{"compound": "reaction Rh(cod)(Cp)* → Rh(cyclo[CH2CH2CHCHCH2CHCHCH])(Cp)* + H* on Rh(211) precovered with 7.9 O per nm²", "system": "1.78 nm² cell, cod: 1,5-cyclooctadiene", "method": "harmonic transition-state theory on optB88-vdW//rev-vdW-DF2", "remark": "the same calculation in rev-vdW-DF2 missed its lab check on clean surfaces' barriers; the surface itself rearranges; the layer rearranges into a higher form than its reference, and a lower one may exist; an adsorbate's ring lies on the surface, and has nearly left its metal; the barrier may be too high, as the path starts above the reactants' lowest state; may be too fast, as any rise to the separated fragments isn't counted", "log10 of the forward rate constant in s⁻¹ (200 °C)": 2.7, "log10 of the forward rate constant in s⁻¹ (300 °C)": 4.5, "log10 of the forward rate constant in s⁻¹ (400 °C)": 5.7}